Simulation summary

[r2SCAN] PdCo (P4/mmm): plasma frequency = 6.91 eV, rms Fermi velocity = 5.90 ×10⁵ m/s, resistivity times mean free path = 7.33 ×10⁻¹⁶ Ω m², lowest plasma frequency = 6.64 eV, highest plasma frequency = 7.05 eV, resistivity times mean free path along best axis = 6.82 ×10⁻¹⁶ Ω m²
[r2SCAN] Ca8Rh3Pd2 (Cmmm): plasma frequency = 2.71 eV, rms Fermi velocity = 3.66 ×10⁵ m/s, resistivity times mean free path = 25.8 ×10⁻¹⁶ Ω m², lowest plasma frequency = 2.50 eV, highest plasma frequency = 2.85 eV, resistivity times mean free path along best axis = 23.8 ×10⁻¹⁶ Ω m²
[r2SCAN] Zn4PtNi2 (I4/mmm): plasma frequency = 4.58 eV, rms Fermi velocity = 5.68 ×10⁵ m/s, resistivity times mean free path = 15.3 ×10⁻¹⁶ Ω m², lowest plasma frequency = 3.82 eV, highest plasma frequency = 5.81 eV, resistivity times mean free path along best axis = 9.91 ×10⁻¹⁶ Ω m²
[r2SCAN] Pt3Y2 (C2/m): plasma frequency = 3.63 eV, rms Fermi velocity = 4.49 ×10⁵ m/s, resistivity times mean free path = 18.1 ×10⁻¹⁶ Ω m², lowest plasma frequency = 3.17 eV, highest plasma frequency = 3.96 eV, resistivity times mean free path along best axis = 16.3 ×10⁻¹⁶ Ω m²